Compound & Space group & System & Method & Remark & Calculated energy band gap [eV] & lab value \\
\hline
BeHgZnTe3 & Imm2 & - & HSE06 & - & 1.64 & - \\
Rb$_{2}$CuTaSe$_{4}$ (010) surface & Fddd, orthorhombic & d$_{slab}$ = 10.4 Å & HISS & - & 2.39 & - \\
Au$_{4}$Cu$_{4}$In (100) surface & I4/m, tetragonal & d$_{slab}$ = 8.0 Å & HISS & - & 0.00 & - \\
NbPdGe & Pnma, orthorhombic & - & HSEsol & - & 0.00 & - \\
Ga$_{2}$InAlAg$_{4}$S$_{8}$ & C2/m, #12 & - & HSE06 & - & 1.84 & - \\
Ru$_{2}$Co$_{3}$ & - & thin film exposing the (100) face, roughly 11 Å in thickness, corresponding to a {211} face of the cubic parent & HISS & - & 0.00 & - \\
RaN$_{2}$ (010) surface & C2/c, monoclinic & d$_{slab}$ = 4.5 Å & HSE06 & - & 0.00 & - \\
BaLa$_{3}$ & R$\bar{3}$m, rhombohedral & - & MS-B86bl & - & 0.00 & - \\
Y$_{6}$Bi$_{3}$TeSe$_{2}$ & C2/m, monoclinic & - & PBEsol & - & 0.00 & - \\
Nb$_{2}$WTiO$_{8}$ (010) surface & Cmmm, orthorhombic & d$_{slab}$ = 3.4 Å & HSE06 & - & 0.00 & - \\
Cu$_{2}$CdGeSe$_{3}$S & Cm, monoclinic & - & HSE06 & - & 1.05 & - \\
yttrium aluminium monoclinic (YAM) & - & - & HSE06 & - & 6.04 & - \\
Mg2MnPd3 & P-3m1 & (10-10) surface, 7.6 Å film & HSE06 & not the ground state & 0.00 & - \\
In$_{5}$AlAs$_{3}$PSb$_{2}$ & Pm, monoclinic & - & r2SCAN & - & 0.00 & - \\
hexagonal lanthanum oxide & - & - & r2SCAN & - & 4.23 & band gap 5.4 eV \\
BaSrAl4Ge4 & Cmmm & - & r2SCAN & doubtful: it relaxed to a cell whose proportions differ from the given one's by over 8% & 0.00 & - \\